We ran r2SCAN molecular dynamics on the Si primary knock-on atom (PKA) in SiO2 (α-quartz structure, bonded to 4 O, 180-atom cell at 0 K, kicked about 3° off the line of one of its bonds, away from that neighbour, 66° from pointing at a bonded neighbour, 68° from the c axis, on a line that passes 1.4 Å from the Si atom 4.7 Å ahead, one trajectory after a recoil of 39.1 eV) and found that its potential energy over the perfect crystal's (at 37.21 fs) is 27.30 eV, its potential energy over the perfect crystal's (at 55.77 fs) is 30.00 eV, its potential energy over the perfect crystal's (at 81.69 fs) is 30.90 eV, its potential energy over the perfect crystal's (at 123.84 fs) is 31.18 eV, its potential energy over the perfect crystal's (at 186.12 fs) is 28.46 eV and its potential energy over the perfect crystal's (at 276.51 fs) is 24.45 eV. We ran transition-state theory on optB88-vdW//r2SCAN+rVV10 on the reaction Zr(NMe2)4 → C8H23N4Zr* + H* (by C-H scission; Zr(NMe2)4 = tetrakis(dimethylamido)zirconium) at a full inhibitor layer of acetylacetone (enol) (bound by Hacac → C5H7O2* + ½ H2; 2.7 per nm²), less one molecule per cell, on clean W(110) (in-plane cell area 1.48 nm², pressure of the gas 10 Pa) (remark: not checked against measurements; assumes that the H is carried off; with estimated vibrations) and found that its log10 of the net rate per site in s⁻¹, ignoring competing reactions (150 °C) is -0.1, its log10 of the net rate per site in s⁻¹, ignoring competing reactions (250 °C) is -1.4 and its log10 of the net rate per site in s⁻¹, ignoring competing reactions (350 °C) is -2.3. We ran rev-vdW-DF2 on Al(N(CH3)2) adsorbed on Mo(110) (remark: this method missed its lab check) and found that its formation energy (against Al(s), CH4(g), NH3(g) and H2(g)) is 0.15 eV. We ran ωB97X-D3(BJ) on gaseous GeMe2F⁺ (singlet, cation of: fluorodimethylgermanium) and found that its zero-point energy is 2.058 eV. We ran LDA on polar Pca2₁ ZrO2 with cation-site fractions of 6.25% La and 6.25% Ta (zero external stress, one special quasi-random Zr28La2Ta2O64 cell, domain-wall-free switching with interchange of the spacer and polar layers) (remark: not checked against measurements) and found that its switching barrier is 26.9 meV per formula unit, its energy of the reversed state relative to the start, with the dopants left in place is -3.0 meV per formula unit and its spontaneous polarization (half the charge switched along c) is 54.5 μC/cm². When an O atom (bonded to 3 In and 1 Zn at 1.99 to 2.27 Å) in a-InGaZnO (In:Ga:Zn = 3:1:1) (sample 4, generated by quenching, no defect introduced) is calculated with r²SCAN (remark: such values missed their lab check; a learned potential made the glass), the quadrupole coupling C_Q of ¹⁷O is -3.20 MHz and the field-gradient asymmetry η is 0.33. We ran harmonic transition-state theory on optB88-vdW//rev-vdW-DF2 on the reaction SiH3N(C(CH3)(NCH3))(CH3)* → SiH2N(C(CH3)(NCH3))(CH3)* + H* on Ni-terminated δ-Ni2Si(100) (axes b < a < c) (remark: the same calculation in rev-vdW-DF2 missed its lab check on barriers; it probably has a faster way to split) and found that its log10 of the forward rate constant in s⁻¹ (200 °C) is 13.0, its log10 of the forward rate constant in s⁻¹ (300 °C) is 13.1, its log10 of the forward rate constant in s⁻¹ (400 °C) is 13.1, its log10 of the backward rate constant in s⁻¹ (300 °C, per site at unit coverages) is 11.9 and its log10 of the reaction probability per collision from the gas (300 °C) is 0.0. When a Ga atom (bonded to 4 O; 3.80 Å from the defect) (the lower in coupling of 2 such) at an O vacancy holding one H (charge -1; as H on metal; the missing O was bonded to 4 Zn; nearest metals Zn at 1.6 Å, Zn at 1.8 Å, Zn at 1.9 Å, Zn at 2.1 Å and Zn at 2.9 Å) in a-Ga-Zn-O (cation ratio Ga:Zn = 1:2) is calculated with r²SCAN (remark: such values missed their lab check; a learned potential made the glass; it may ionize in a larger cell; metals trap two of the electrons, and in HSE06 such forms are almost never as stable as charge +1), the quadrupole coupling C_Q of ⁷¹Ga is -11.2 MHz and the field-gradient asymmetry η is 0.08. When an isolated pair of neutral K and Au atoms (lowest electronic state found, head-on collision, by centre-of-mass energy) is calculated with scalar-relativistic MP2 (remark: not checked against measurements), the distance of closest approach (at 1000 eV) is 0.627 Å and the distance of closest approach (at 3000 eV) is 0.4417 Å. When an O atom (bonded to 1 In, 2 Ga and 1 Zn at 1.84 to 2.25 Å) in amorphous In-Ga-Zn oxide (In:Ga:Zn = 2:3:1) (defect-free, quenched sample 2) is calculated with r2SCAN with semicore states (remark: such values missed their lab check; a learned potential made the glass), the quadrupole coupling C_Q of ¹⁷O is 3.00 MHz. We ran RPBE-D3//r2SCAN+rVV10 on atomic F adsorbed on fluorinated α-Al2O3(0001), with 15.3 bridging F per nm² (coverage of 0.73 × 10¹⁴ cm⁻²) (remark: not checked against measurements; the gap nearly closes, so it's sensitive to the cell and method; a bond of the surface opens) and found that its adsorption energy (negative if bound) is -1.38 eV and its adsorption energy (against half a free F2 molecule) is -0.40 eV. When amorphous InGaZnO4 with a low mass density of 5.53 g cm⁻³ (sample 8, generated by quenching, no defect introduced) is calculated with LAK ΔSCF on r2SCAN geometries (remark: such values missed their lab check; a learned potential made the glass), the change in the mean binding-energy difference O 1s less In 3d (relative to crystalline In2O3) is 0.23 eV, the change in the mean binding-energy difference O 1s less Ga 2p (relative to crystalline β-Ga2O3) is -0.28 eV and the change in the mean binding-energy difference O 1s less Zn 2p (relative to crystalline ZnO) is -0.15 eV. When the formation of SiOC(CH3)(CHC(CH3)(O))* and I* from SiIOC(CH3)(CHC(CH3)(O))* on MnP-structured RhSi(011) terminated by Si atoms (axes chosen so that b < a < c) is calculated with optB88-vdW//rev-vdW-DF2 (remark: not checked against measurements), the reaction energy (each species adsorbed separately) is 0.49 eV. We ran ωB97M-V/SMD//B3LYP-D4 on the second transition state in the aqueous cleavage of the Si-C bond of Si(OH)3-CH(SiH3)2 (a cluster model of SiC or SiCO) by HF2⁻ (3 further explicit waters, etchant at 1 mol/L, associative path; at this point: Si-C breaks and H transfer) and found that its Si-C Wiberg bond order (bond to the leaving group) is 0.13, its intrinsic atomic orbital charge on the central Si is 1.95 e and its intrinsic atomic orbital charge on the leaving C is -1.38 e. When the gas-phase dissociative ionization e⁻ + SiH(NMe2) → SiH⁺ + NMe2 + 2 e⁻ is calculated with CCSD(T)//ωB97X-D3(BJ) (remark: not checked against measurements), the thermochemical threshold energy at 0 K is 12.03 eV. We ran r²SCAN on amorphous Ga2O3 containing an H_i defect (q = -1, d(H–Ga) = 1.59 Å, d_min(H···O) = 2.52 Å) (remark: a learned potential made the glass; this method's wavenumbers just missed their lab check) and found that its highest harmonic wavenumber of H is 1758 cm-1 and its Bader charge of H is -0.45 e. We ran scalar-relativistic LDA on the Se–W pair (neutral atoms, isolated) (zero of energy at infinitely separated atoms, lowest electronic state obtained) (remark: not checked against measurements; lacks spin-orbit coupling, which matters here) and found that its interaction energy (1 Å apart) is 190.5 eV, its interaction energy (1.1 Å apart) is 120.1 eV, its interaction energy (1.2 Å apart) is 76.71 eV, its interaction energy (1.3 Å apart) is 47.76 eV, its interaction energy (1.4 Å apart) is 28.11 eV and its interaction energy (1.5 Å apart) is 15.29 eV. We ran r²SCAN on vanadium substituting for Si in beta-Si3N4 (N↑ − N↓ equivalent to 2 μB at q = -1 and 3 μB at q = -2) and found that its mass-weighted displacement ΔQ between the charge states (-1/-2) is 1.06 amu^½ Å and its largest displacement of an atom between the charge states (-1/-2) is 0.11 Å. We ran r2SCAN+rVV10 on the band of the Si-Si stretch of SiH3 bonded to Si (one mode per cell) at the reacting site after the step Si2H6(g) → Si2H5* + H* (at the two atoms of one dimer (bare Si and bare C)) on bare silicon (001) surface with a 2×1 reconstruction (2.4 nm² supercell) (remark: the product may have lower forms) and found that its harmonic wavenumber is 423 cm-1. When interstitial O in amorphous In-Ga-Zn oxide (In:Ga:Zn = 4:1:1) (charge 0, as a peroxide ion, with O bonded to In at 2.12 Å, In at 2.29 Å, and O bonded to Ga at 2.07 Å, In at 2.17 Å, In at 2.49 Å) is calculated with r²SCAN (remark: a learned potential made the glass), the O-O bond length is 1.499 Å, the highest harmonic wavenumber of the defect's atoms, with the host held is 841 cm-1 and the mean Bader charge of that O is -0.70 e. When dicobalt hexacarbonyl tert-butylacetylene adsorbed on a free sheet of graphene (not dissociated, surface concentration 0.77E14 cm-2) is calculated with r2SCAN+rVV10, the shortest nonbonded distance from adsorbate H to surface C is 2.48 Å, the largest change in Co-Co bond length on adsorption is 0.017 Å and the largest change in Co-C bond length on adsorption is -0.013 Å. We ran r2SCAN+rVV10//rev-vdW-DF2 on the reaction 7/3 IrAl(s) + IrCl(CO)3(g) → Al2O3(s) + 10/3 Ir(s) + 3 C(s) + 1/6 [AlCl3]2(g) (remark: this method missed its lab check, putting depositions too far uphill) and found that its electronic reaction energy is -9.63 eV, its reaction free energy with each gas at 1 bar (200 °C) is -8.17 eV, its reaction free energy with each gas at 1 bar (300 °C) is -7.88 eV and its reaction free energy with each gas at 1 bar (400 °C) is -7.59 eV. When hcp Ru (11-21)[1-100] symmetric tilt grain boundary containing Sc (substituting for Ru on the boundary plane, one solute atom per 0.84 nm²) is calculated with r²SCAN (remark: this method missed its lab check), the segregation energy from a substitutional site in bulk Ru (negative if bound) is -0.38 eV. When the reaction Si-N + HBr → Si-Br + H-N of one molecule with one Si-N bond in hydrogenated amorphous silicon carbonitride (SiCN:H) with 39% H (modelled as Si36N22C28H54) (at one 1.79 Å bond picked for a low product, with the attacked Si bonded to 4 N, and the leaving N to 3 Si at angles of 112° and 127° to the bond) is calculated with r2SCAN+rVV10 (remark: not checked against measurements; the glass is a bond-switching model), the energy of the molecule beside the bond before it reacts (relative to the free gas and the empty glass) is -0.38 eV. We ran optB88-vdW//rev-vdW-DF2 on Nb(CH3)3Cl* → Nb(CH3)3* + Cl* on the Si-terminated NbSi2(10-12) surface (remark: the same calculation in rev-vdW-DF2 missed its lab check; the barrier may be far too high, as the path may not begin at the reactant's lowest pose) and found that its activation barrier from the adsorbed reactant is 0.28 eV. We ran r2SCAN+rVV10//rev-vdW-DF2 on the reaction Mo((CH3)3CN)2(N(CH3)2)(NH2)* → Mo((CH3)3CN)2(HN(CH3)2)(NH)* on Mo/N-terminated β-Mo2N(001) (remark: this method puts whole depositions too far uphill) and found that its reaction energy (each species adsorbed separately) is 1.63 eV. We ran ωB97X-D3(BJ) on gaseous SiHF3⁺ (doublet, cation of: trifluorosilane) and found that its zero-point energy is 0.356 eV, its lowest harmonic wavenumber is 287 cm-1 and its highest harmonic wavenumber is 1159 cm-1. We ran ωB97M-V/SMD//B3LYP-D4 with no outer waters on [MnF(OH)(H2O)4] (solvent: water) (octahedral structure, 2S + 1 = 6) and found that its Wiberg bond order from Mn to F is 0.24, its Wiberg bond order from Mn to hydroxide is 0.29, its lowest Wiberg bond order from Mn to water is 0.11 and its highest Wiberg bond order from Mn to water is 0.12. We ran rev-vdW-DF2//r2SCAN+rVV10 on the reaction O-H* + HfCp(NMe2)3 → O-Hf(C5H5)(NMe2)2* + HNMe2 (HfCp(NMe2)3 = (cyclopentadienyl)tris(dimethylamido)hafnium) at a full inhibitor layer of methanethiol (bound by MeSH + OH* → CH3S* + H2O; 3.3 per nm²) on amorphous HfO2 with 6.7 OH/nm² (1.19 nm² surface unit cell) (remark: not checked against measurements; a spectator ligand has slipped on or left its metal; one patch of a glass that a learned potential made) and found that its reaction energy (from the separated reactants to the adsorbed products) is -0.18 eV. When the gas-phase dissociative ionization e⁻ + HfCpMe2 → HfCpMe + CH3⁺ + 2 e⁻ is calculated with CCSD(T)//ωB97X-D3(BJ) (remark: not checked against measurements), the thermochemical threshold energy at 0 K is 12.88 eV. We ran r²SCAN on wurtzite AlN with 2.08% Si on the cation sublattice and 2.08% C on the anion sublattice (zero stress, one Al47SiCN47 special quasirandom structure (SQS)) (remark: the same calculation in r2SCAN+rVV10 missed its lab check) and found that its electromechanical coupling kt² is 6.3 %. When the reaction B2* → 2 B* on Si-terminated CoSi2(111) is calculated with harmonic transition-state theory on optB88-vdW//rev-vdW-DF2 (remark: the same calculation in rev-vdW-DF2 missed its lab check on barriers; the saddle has no imaginary mode on a rigid slab; the barrier may be too low, as DFT didn't follow the whole path), the log10 of the forward rate constant in s⁻¹ (200 °C) is -3.5, the log10 of the forward rate constant in s⁻¹ (300 °C) is -0.6, the log10 of the forward rate constant in s⁻¹ (400 °C) is 1.4 and the log10 of the backward rate constant in s⁻¹ (300 °C, per site at unit coverages) is 6.6.